Q: What does HSE06 give for trigonal BaSi2 [P-3m1] (+0.75% biaxial strain in the (0001) plane)?
A: The density of states within about 0.2 eV of the Fermi level is 0.204 states/eV per atom, the mean Fermi velocity is 6.181 10⁵ m/s, the energy relative to the unstrained cell is 1.231 meV/atom and the mean in-plane stress, positive in tension is 1.042 GPa.

Q: What does r2SCAN give for Ti2PdAgAl2 [P-6m2]?
A: The density of states within about 0.2 eV of the Fermi level is 0.784 states/eV per atom, the Drude plasma energy (mean over directions) is 4.299 eV, the Drude plasma energy (in the basal plane) is 2.547 eV, the Drude plasma energy (along c) is 6.516 eV, the resistivity times mean free path, ρλ (mean over directions) is 10.53 10⁻¹⁶ Ω m² and the resistivity times mean free path, ρλ (in the basal plane) is 28.05 10⁻¹⁶ Ω m².

Task: estimate the PBEsol result for Nb<sub>3</sub>IrRu<sub>2</sub> intermetallic [P4/mmm].
Answer: density of states within about 0.2 eV of the Fermi level 0.878 states/eV per atom, shear modulus (Hill average) 74.78 GPa, Young's modulus (Hill average) 204.4 GPa, elastic constant C11 377.0 GPa, elastic constant C12 149.4 GPa and elastic constant C13 220.1 GPa

Task: estimate the TM result for Lu<sub>2</sub>IrNi<sub>3</sub> intermetallic [R-3m] (on the lattice of Sc2IrNi3).
Answer: density of states within about 0.2 eV of the Fermi level 0.852 states/eV per atom

Task: estimate the r2SCAN+SOC result for AgAuSn<sub>8</sub> intermetallic [C222] (-1% biaxial strain in the (100) plane).
Answer: density of states within about 0.2 eV of the Fermi level 0.439 states/eV per atom and mean in-plane stress, positive in tension -0.783 GPa

Q: What does PBEsol give for the lanthanum copper phosphide LaCuP [I4<sub>1</sub>md]?
A: The density of states within about 0.2 eV of the Fermi level is 0.648 states/eV per atom, the shear modulus (Hill average) is 66.89 GPa, the Young's modulus (Hill average) is 165.4 GPa, the elastic constant C11 is 174.3 GPa, the elastic constant C12 is 69.47 GPa and the elastic constant C13 is 61.09 GPa.

Task: estimate the HISS result for W<sub>6</sub>MoRh intermetallic [Cmmm].
Answer: density of states within about 0.2 eV of the Fermi level 0.485 states/eV per atom

Task: estimate the r2SCAN result for Hf<sub>2</sub>Mn<sub>3</sub>Ga intermetallic [R-3m] (+1% biaxial strain in the (0001) plane, other dimensions held).
Answer: density of states within about 0.2 eV of the Fermi level 0.810 states/eV per atom, energy relative to the unstrained cell 4.207 meV/atom and mean in-plane stress, positive in tension 4.596 GPa

Q: What does PBEsol give for the hafnium titanium vanadium nitride HfTiVN<sub>3</sub> [P3m1] (-0.8% biaxial strain in the (0001) plane)?
A: The density of states within about 0.2 eV of the Fermi level is 0.481 states/eV per atom, the energy relative to the unstrained cell is 1.837 meV/atom and the mean in-plane stress, positive in tension is -3.926 GPa.

Task: estimate the TPSS result for Ti<sub>2</sub>Cr intermetallic [Cmcm] (+2.4% uniaxial strain along [010], other dimensions held).
Answer: density of states within about 0.2 eV of the Fermi level 1.461 states/eV per atom

Task: estimate the MN12-SX result for the nickel silicide NiSi [Pmmn] (+4.5% shear strain between [010] and [100]).
Answer: density of states within about 0.2 eV of the Fermi level 0.189 states/eV per atom and mean Fermi velocity 7.672 10⁵ m/s

Task: estimate the LDA result for VWSe<sub>2</sub>Te<sub>2</sub> [P3m1].
Answer: density of states within about 0.2 eV of the Fermi level 0.381 states/eV per atom, spin polarisation near the Fermi level -16.95 % and largest spin moment on one atom 0.659 μB

Task: estimate the HSE06 result for Pd<sub>2</sub>Tl<sub>3</sub> intermetallic [P-3m1] (-0.8% biaxial strain in the (10-10) plane).
Answer: density of states within about 0.2 eV of the Fermi level 0.239 states/eV per atom, energy relative to the unstrained cell 0.800 meV/atom and mean in-plane stress, positive in tension -0.774 GPa

Task: estimate the mBEEF result for Ba2Au2Sn [Immm] (+3% biaxial strain in the (100) plane).
Answer: density of states within about 0.2 eV of the Fermi level 0.314 states/eV per atom

Task: estimate the WC result for SrGe2 [I41/amd].
Answer: density of states within about 0.2 eV of the Fermi level 0.369 states/eV per atom

Task: estimate the PBEsol result for the titanium vanadium germanide TiVGe [I4/mmm] (+1% uniaxial strain along [100]).
Answer: density of states within about 0.2 eV of the Fermi level 0.565 states/eV per atom, energy relative to the unstrained cell 0.179 meV/atom and uniaxial stress, positive in tension 0.407 GPa

Task: estimate the HSE06 result for TiRh<sub>2</sub>Pd intermetallic [P4/mmm].
Answer: density of states within about 0.2 eV of the Fermi level 0.527 states/eV per atom, mean Fermi velocity 5.478 10⁵ m/s, shear modulus (Hill average) 130.3 GPa, Young's modulus (Hill average) 331.5 GPa, elastic constant C11 371.4 GPa and elastic constant C12 169.4 GPa

Task: estimate the r2SCAN+D4 result for the silver indium selenide AgInSe<sub>2</sub> [R-3m] (+1.5% biaxial strain in the (11-20) plane).
Answer: density of states within about 0.2 eV of the Fermi level 0.213 states/eV per atom, mean Fermi velocity 3.416 10⁵ m/s, energy relative to the unstrained cell 3.357 meV/atom and mean in-plane stress, positive in tension 1.587 GPa

Q: What does WC give for ordered Mg<sub>0.5</sub>Cd<sub>0.5</sub>PtIn [P-4m2] (+2% biaxial strain in the (001) plane)?
A: The density of states within about 0.2 eV of the Fermi level is 0.428 states/eV per atom.

Task: estimate the r2SCAN result for RuPt<sub>3</sub>Ni<sub>2</sub> intermetallic [P3m1] (on the lattice of RuCo3Ni2).
Answer: density of states within about 0.2 eV of the Fermi level 1.042 states/eV per atom, spin polarisation near the Fermi level -32.75 % and largest spin moment on one atom 0.812 μB

Q: What does MVS give for TaNi<sub>5</sub> intermetallic [F-43m]?
A: The density of states within about 0.2 eV of the Fermi level is 0.753 states/eV per atom.

Q: What does N12 give for Sc<sub>4</sub>SbTe<sub>4</sub> [C2/m]?
A: The density of states within about 0.2 eV of the Fermi level is 0.325 states/eV per atom.

Task: estimate the optB88-vdW result for Pd3In [Pm-3m].
Answer: density of states within about 0.2 eV of the Fermi level 0.846 states/eV per atom and mean Fermi velocity 3.382 10⁵ m/s

Q: What does PBEsol give for Ta2Ti3N5 [P-6m2] (on the lattice of Ta2W3N5) (remark: doubtful: two programs disagree under PBEsol)?
A: The density of states within about 0.2 eV of the Fermi level is 0.629 states/eV per atom.